DFT results

We ran harmonic transition-state theory on RPBE//rev-vdW-DF2 on the conversion of adsorbed TiI4 and adsorbed SiCl3 into adsorbed TiI3 and adsorbed SiCl3I on Si/Ti-terminated Ti5Si3(0001) (remark: the program warned about an electronic state; the barrier may be too low, as DFT didn't follow the whole path) and found that its log10 of the forward rate constant in s⁻¹ at 200 °C, per site at unit coverages is -5.1, its log10 of the forward rate constant in s⁻¹ at 300 °C, per site at unit coverages is -2.0, its log10 of the forward rate constant in s⁻¹ at 400 °C, per site at unit coverages is 0.1 and its log10(k_rev/s⁻¹) at 300 °C, per site at unit coverages is -3.3.
When the band of the Ga-N stretch of N bonded to three Ga and Hf (one mode per cell) at the reacting site after the step Hf(NMe2)4 → Hf(NMe2)3* + NMe2* on adsorbate-free GaN(10-10) (1.0 nm² surface cell) is calculated with rev-vdW-DF2 (remark: the product may have lower forms), the mean internuclear distance r of the bonds taking part in the stretch is 1.997 Å.
When Ir(cyclo[CCH2CH2CHCHCH2CH2CH])Cp adsorbed on Ir(100) is calculated with optB88-vdW//rev-vdW-DF2 (remark: the same calculation in rev-vdW-DF2 missed its lab check; an adsorbate's ring lies on the surface, and has nearly left its metal), the formation energy referenced to solid Ir and gas-phase CH4 and H2 is 10.02 eV.
When Rh_Al in α-Al2O3 (charge -2, spin 1, about C3 symmetry, nucleus: Rh with 6 O at 2.13 to 2.27 Å, part of the defect and with the most spin) is calculated with r²SCAN on HSE06 geometries (remark: transition-metal guests' couplings missed their lab check; the orbital term is left out, and may be large), the ¹⁰³Rh isotropic hyperfine coupling constant A_iso is 82.9 MHz and the anisotropic ¹⁰³Rh hyperfine constant b (A∥ = a + 2b) is 1.29 MHz.
When the (C_Si–F_i) defect complex in 4H-SiC (h configuration on the Si sublattice, M(q = 0) = 1 μ_B, M(q = -1) = 0 μ_B, with the q = -1 state metastable) is calculated with HISS + one-dimensional multiphonon theory with HSE06 coupling (remark: one charge is never the lowest (negative U); the pair isn't bound at some charges; from an extrapolated curve; other routes probably dominate; such values missed their lab check badly, and real capture can be far faster), the direct multiphonon hole capture cross-section at 300 K, charge state -1 is 2.3e-23 cm².
We ran rev-vdW-DF2 on the reaction RhH(PF3)4* → RhH(PF3)3* + PF3* on Rh(111) precovered with 5.7 CO per nm² (1.57 nm² cell) (remark: this method missed its lab check on clean surfaces' barriers; it binds differently on the clean surface; the clean surface's value is doubtful) and found that its transition-state energy relative to that on the clean surface, both referenced to the gas phase is 0.19 eV.
We ran rev-vdW-DF2 on an ordered monolayer of the carboxylic acid C19H38O2 (R-COOH → RCOO* + ½ H2, R = octadecyl) on bare WC(0001), ending in W (3.9 molecules per nm², 2 per cell) (remark: this kind of calculation missed its lab check; such changes were mostly too negative; a carboxylate has bent over, and binds through its carbon too) and found that its coating-induced work function change is -1.37 eV.
We ran RPBE//rev-vdW-DF2 on the reaction ScCp2* → Sc(Cp)* + (Cp)* on Sc/Si-terminated ScSi(010) (axes c < a < b) (remark: DFT didn't follow the whole path) and found that its activation energy from the adsorbed reactant is 1.05 eV.